Calculated properties

MACE-MPA-0 (machine-learned potential) predicts that rhombohedral Pd<sub>3</sub>Ca<sub>2</sub>Sb (space group R-3m, rhombohedral) has a bulk modulus of 72 GPa.